DFT results

r2SCAN meta-GGA gives yttrium scandate (YScO$_{3}$) in Pnma a bulk modulus of 178 GPa.
r2SCAN meta-GGA predicts that the (102) surface plane of CdAuAg$_{3}$ in P2$_{1}$/m has a work function of 4.45 eV.
HSE06+D3 gives SnCdCu$_{2}$Te$_{3}$S in Cm a calculated least direct gap of 0.90 eV, a calculated band gap with spin-orbit coupling of 0.75 eV, a density of 6.04 g/cm³ and an energy above competing phases of 17 meV/atom.
HSE06 hybrid DFT predicts that Al$_{7}$Ag$_{16}$TlB$_{8}$O$_{32}$ in I-4 has a formation energy of -1.64 eV per atom.